Crystal & Space group & Case & Method & Remark & Result \\
\hline
Co(CO)(NO)* → Co(CO)* + NO* on Co(0001) & - & - & r2SCAN+rVV10//rev-vdW-DF2 & this method puts whole depositions too far uphill; a ligand is bound by another atom than usual & Δ$_{r}$E for separately adsorbed species 0.21 eV \\
the aqueous cleavage of the Zr-O bond of Zr(OH)3-OSi(OH)3 (a cluster model of a silicate of Zr) by HF2⁻ & - & 3 further explicit waters, etchant at 1 mol/L, a path on which the metal first binds the new group & PBE0-D3(BJ)/SMD//B3LYP-D4 & this method missed its lab check; the change with temperature is unreliable; the metal has fewer neighbors than in many solids, so may react far more easily than its film; the metal may hold too few waters; ωB97M-V's barriers on metals are below measured ones; forms with a further bridge, which can be much lower, were left out & log10 of the per-bond transition state theory rate in s⁻¹ at 80 °C in 1 M etchant 5.8 \\
Mo(110) precovered with 0.5 ML O in threefold hollow sites (2×1), with 10.7 F/nm² then adsorbed & - & removal of one surface atom as MoO2F2(g), simulation cell with a 1.12 nm² cross-section parallel to the surface & r2SCAN+rVV10 & not checked against measurements; a rebuilt layer, which a real surface needn't reach; an upper bound & minimum removal energy over the sites sampled, any ligands coming from the surface 1.81 eV \\
NiCl$_{2}$ (10$\bar{1}$4) & - & reaction Ni(acac)2* → Ni vacancy + Ni(acac)2(g) at a top Ni atom (originally bonded to 5 Cl), simulation cell with a 1.44 nm² cross-section parallel to the surface & HSE06-D3(BJ)//r2SCAN+rVV10 & not checked against measurements; another spin state is close in energy & etch product desorption energy 2.38 eV \\
wurtzite GaN & P63mc & interstitial Zn, in the lowest form on its migration path & HSE06 & a rival form or path lies close; not checked against measurements & V$_{rel}$ (q = +2, E$_{F}$ = VBM) 12.6 Å³; charge-state +2 relaxation volume, Fermi level pinned to the conduction band edge 24.8 Å³ \\
surface reaction Al(CH$_{3}$)$_{2}$(ads) + TaI$_{5}$(ads) → Al(CH$_{3}$)$_{2}$I(ads) + TaI$_{4}$(ads) on Al-terminated Al$_{3}$Ta(110) & - & - & r2SCAN+rVV10//rev-vdW-DF2 & this method puts whole depositions too far uphill & Δ$_{r}$E for separately adsorbed species -1.57 eV \\
HfO$_{2}$ in the polar orthorhombic phase (space group Pca2_1, No. 29) with uncompensated V_O on 4.69% of O sites & - & Hf$_{32}$O$_{61}$ cell at zero stress, coherent polarization reversal in which polar layers become spacers and vice versa & HSE06 on r2SCAN+rVV10 geometries & - & calculated electronic band gap (at the transition state) 2.0 eV \\
surface reaction CH$_{3}$O* → CH$_{3}$* + O* on the Si-terminated PtSi(011) surface (axes b < a < c) & - & - & harmonic transition-state theory on optB88-vdW//rev-vdW-DF2 & the same calculation in rev-vdW-DF2 missed its lab check on barriers; the surface itself rearranges & log10 of the site-normalized backward rate constant in s⁻¹ at unit coverages, 300 °C -10.9 \\
MeSH adsorbed on dried amorphous SiO2, with strained, exposed Si and 1.4 free OH per nm² & - & coverage 0.69 per nm², intact & HSE06-D3//r2SCAN+rVV10 & the same calculation in r2SCAN+rVV10 missed its lab check; one small patch, and a learned potential made the glass; the surface is metastable, as it has a lower form & adsorption energy, negative when adsorption is favourable -1.01 eV \\
MoSi2 & I4/mmm & Ge on Si's site, rich limits set by the pure elements or spontaneous vacancies, ignoring other compounds & r2SCAN & not checked against measurements; may not be converged with the cell's size & Ge impurity formation energy in the Mo-rich limit, referenced to bulk Ge 0.00 eV; Ge impurity formation energy in the Si-rich limit, referenced to bulk Ge 0.71 eV \\
gaseous SiF(OMe) & - & name: fluoro(methoxo)silicon & ωB97M-V//ωB97X-D3(BJ) & - & Si 3s AO contribution to the ionized MO (vertical ionization) 49 %; Si 3p AO contribution to the ionized MO (vertical ionization) 26 %; F 2p AO contribution to the ionized MO (vertical ionization) 10 %; O 2p AO contribution to the ionized MO (vertical ionization) 6 %; C 2p AO contribution to the ionized MO (vertical ionization) 4 %; RMS radius of the orbital vacated by vertical ionization 1.5 Å \\
Ge(111) surface with each topmost Ge atom bonded to one F atom & - & etch step (*Ge)2GeF2 + HF(g) → (*Ge)GeF3 + *GeH (HF breaking the Ge-Ge back bond; once the site has reacted with 1 F2), computational cell spanning 1.25 nm² in the surface plane & r2SCAN+rVV10 & not checked against measurements; an adsorbed atom starts beneath the surface; other bonds change too & ΔE$_{rxn}$ from isolated reactants to product 0.03 eV \\
rutile TiO2 with 1 Sr for Ti and 2 Ta for Ti in 8 formula units & - & lowest arrangement found, stress-free, space group Cm, the ideal rutile cell's axes a ≤ b & LDA & not checked against measurements & lattice parameter a 4.775 Å; cell parameter along the b axis 4.775 Å; lattice constant c 3.041 Å; V/f.u. 34.58 Å³; max. cell-angle deviation from 90° 4.2 ° \\
monoclinic HfO2 & P21/c & Li on Hf's site, net spin 0 μB at charge -1 and 1 μB at charge -2, in a metastable form at charge -2 & HSE06 & one charge is never the lowest (negative U); from an extrapolated curve; such values missed their lab check & relaxation energy in charge state -1, from the equilibrium geometry of charge state -2 2.91 eV \\
amorphous InGaZnO4 of low density (5.53 g/cm³) & - & O atom (bonded to 3 Ga; 2.58 Å from the defect) at interstitial H (charge -1; as H on metal; nearest metals Ga at 1.7 Å, Ga at 2.0 Å, Zn at 2.9 Å, Ga at 2.9 Å and Ga at 3.4 Å) & r2SCAN & such values missed their lab check; a learned potential made the glass; usually not the lowest form at this charge; includes a lasting rearrangement of the glass & NQCC C_Q for ¹⁷O 5.11 MHz; quadrupolar asymmetry parameter η$_{Q}$ 0.17 \\
an adlayer of NH on Pt(111) & - & 1.29 nm² cell & rev-vdW-DF2 & the surface itself rearranges; at best metastable in rev-vdW-DF2; lies above a mixture of thinner and denser layers in rev-vdW-DF2 & mean energy of formation per adsorbate from NH$_{3}$(g) and H$_{2}$(g) at 12.4 per nm² 1.44 eV \\